gas-phase reaction LaF2 → LaF + F | CCSD(T)//PBE0-D3(BJ) (remark: not checked against measurements) | bond dissociation enthalpy at 298 K 622.4 kJ/mol
CH3N(CH)CH adsorbed on the Mo(110) surface | rev-vdW-DF2 (remark: this method missed its lab check) | formation energy (against CH4(g), NH3(g) and H2(g)) 2.27 eV
amorphous InGaZnO4, In atom (bonded to 6 O; 3.96 Å from the defect) at an O vacancy holding one H (charge -1; as H on metal; the missing O was bonded to 1 In and 3 Ga; nearest metals Ga at 2.0 Å, Ga at 2.2 Å, Ga at 2.5 Å, In at 2.5 Å and In at 2.9 Å) | HSE06 on r2SCAN geometries (remark: such values missed their lab check, which had only other elements; a learned potential made the glass; metals trap two of the electrons, and in HSE06 such forms are almost never as stable as charge +1) | quadrupole coupling C_Q of ¹¹⁵In 189 MHz
amorphous gallium-zinc oxide (1:1 Ga:Zn), Zn atom (bonded to 3 O and 1 H; to 4 O without the defect; 1.70 Å from the defect) at an O vacancy holding one H (charge -1; as H on metal; the missing O was bonded to 2 Ga and 2 Zn; nearest metals Zn at 1.9 Å, Ga at 2.1 Å, Ga at 2.1 Å, Zn at 2.2 Å and Zn at 3.2 Å) | LAK on r2SCAN geometries (remark: such values missed their lab check; a learned potential made the glass; metals trap two of the electrons, and in HSE06 such forms are almost never as stable as charge +1; the sign means little, as η is near 1) | quadrupole coupling C_Q of ⁶⁷Zn 13.6 MHz
aqueous-phase silicon–oxygen bond scission by F⁻ in silicon oxynitride modeled as the Si(NH2)3-OSiH3 cluster, 3 additional explicit H₂O, etchant at 1 mol L⁻¹, associative reaction path | ωB97M-V/SMD//B3LYP-D4 (remark: this method missed its lab check; the change with temperature is unreliable) | Gibbs energy barrier at 80 °C (largest rise from the reactants or any minimum reached first) 80.1 kJ/mol | log10 of the Eyring rate per bond in s⁻¹ (80 °C, 1 mol/L of etchant) 1.0
rocksalt Al0.83Sc0.17N with O on 12.5% of the anion sites and compensating vacancies on 4.17% of the cation sites, stress-free, Al38Sc8N42O6 SQS supercell, one configuration | PBEsol (remark: the same calculation in r2SCAN+rVV10 missed its lab check) | energy relative to the wurtzite phase 106.4 meV per formula unit
step TaF5* + H* → TaF4* + HF* on TaSi2(10-12) with Si termination | r2SCAN+rVV10//rev-vdW-DF2 (remark: the same calculation in rev-vdW-DF2 missed its lab check; the barrier may be too low, as DFT didn't follow the whole path) | activation barrier from the separately adsorbed reactants 1.76 eV
the reaction CH3N* → CH2N* + H* on Al/Co-terminated CoAl(110) | rev-vdW-DF2 (remark: not checked against measurements) | reaction energy (each species adsorbed separately) -0.45 eV
the aqueous cleavage of the Si-O bond of Si(OSiH3)2F-OSiH3 (a cluster model of SiO2) by water (helped by H2PO4⁻), 3 further explicit waters, etchant at 1 mol/L, associative path | PBE0-D3(BJ)/SMD//B3LYP-D4 (remark: this method missed its lab check) | Gibbs energy of the fourth transition state relative to the separated reactants (Si-O breaks, 25 °C) 55.8 kJ/mol | Gibbs energy of the product complex relative to the separated reactants (25 °C) 25.5 kJ/mol
alpha-Ta, Ag_{Ta} | PBEsol (remark: this method missed its lab check) | relaxation volume -1.1 Å³ | slope of the formation energy with tensile biaxial strain in the (110) plane 14 meV/% | slope of the formation energy with tensile strain under uniaxial stress along [100] 4 meV/%
amorphous indium-gallium oxide (1:1 In:Ga), In atom (bonded to 4 O; to 5 O without the defect; 2.51 Å from the defect) at an O vacancy holding one H (charge +1; as H on metal; the missing O was bonded to 4 In; nearest metals In at 2.2 Å, In at 2.3 Å, In at 2.4 Å, In at 2.5 Å and In at 3.7 Å) | HSE06 on r2SCAN geometries (remark: such values missed their lab check, which had only other elements; a learned potential made the glass) | quadrupole coupling C_Q of ¹¹⁵In 392 MHz
hydroxylated α-Al2O3(0001), with 15.3 bridging OH per nm², C atom (bonded to 3 H and Al; one of 2 alike) of intact adsorbed AlHMe2, coverage 0.73 per nm² | PBEsol ΔSCF on r2SCAN+rVV10 geometries (remark: not checked against measurements) | core-level C 1s binding-energy shift (relative to C bonded to 3 H and Al in gaseous AlHMe2) -2.04 eV